First-principles data

* (101) intermetallic Ir2AuZn3 surface in P4/mmm, no. 123, 11.6 Å thick: PBEsol density of states within about 0.2 eV of the Fermi level 0.463 states/eV per atom
* SnAsTe3 in R3m, sheet, 2 layers: HSE06 density of states within about 0.2 eV of the Fermi level 0.393 states/eV per atom
* intermetallic CrMn2Co in P4/mmm, no. 123: LDA (remark: doubtful) density of states within about 0.2 eV of the Fermi level 0.737 states/eV per atom, mean Fermi velocity 2.110 10⁵ m/s, spin polarisation near the Fermi level 30.69 %, largest spin moment on one atom 2.048 μB
* rubidium actinium osmium oxide (Rb2AcOsO6) in Fm-3m, no. 225, (110)-oriented surface, 6.1 Å thick: PBEsol density of states within about 0.2 eV of the Fermi level 0.457 states/eV per atom
* (001) intermetallic MgPd2 surface in Pnma, no. 62, 4.1 Å thick: MGGAC (remark: doubtful) density of states within about 0.2 eV of the Fermi level 0.545 states/eV per atom
* manganese palladium telluride (MnPdTe2) in R3m, no. 160: HSE06 density of states within about 0.2 eV of the Fermi level 0.363 states/eV per atom, spin polarisation near the Fermi level 21.59 %, largest spin moment on one atom 4.344 μB
* (10-11) intermetallic Mg3Pd4Al2 surface in P-3m1, no. 164, 10.3 Å thick: rev-vdW-DF2 density of states within about 0.2 eV of the Fermi level 0.394 states/eV per atom
* (110) intermetallic Ir2Co2NiAl5 surface in P2/m, no. 10, 10.6 Å thick: BEEF-vdW density of states within about 0.2 eV of the Fermi level 0.545 states/eV per atom
* zirconium gold carbide (Zr2AuC) in Cmcm, no. 63, (001)-oriented surface, 7.0 Å thick: r2SCAN+SOC density of states within about 0.2 eV of the Fermi level 0.808 states/eV per atom
* (111) L12 AgPd3 surface, 6.8 Å thick: r2SCAN (remark: doubtful) density of states within about 0.2 eV of the Fermi level 1.326 states/eV per atom
* (110) intermetallic Ba5CaMg4 surface in P4/mmm, no. 123, 12.2 Å thick: HSE06 density of states within about 0.2 eV of the Fermi level 0.915 states/eV per atom
* intermetallic Nb5Cu in P4/mmm, no. 123: PBEsol density of states within about 0.2 eV of the Fermi level 0.974 states/eV per atom
* MnFeAl2, (110) film, about 8 Å thick: PBEsol density of states within about 0.2 eV of the Fermi level 0.682 states/eV per atom, spin polarisation near the Fermi level -38.53 %, largest spin moment on one atom 2.839 μB
* (010) intermetallic V3Cu surface in Cmmm, no. 65, 9.7 Å thick: PBEsol density of states within about 0.2 eV of the Fermi level 1.094 states/eV per atom
* intermetallic ZrV2Ga4 in I4/mmm, no. 139: r2SCAN density of states within about 0.2 eV of the Fermi level 0.334 states/eV per atom
* intermetallic CrPt5 in P4/mmm, no. 123: HSE06 density of states within about 0.2 eV of the Fermi level 0.656 states/eV per atom, spin polarisation near the Fermi level 49.24 %, largest spin moment on one atom 3.265 μB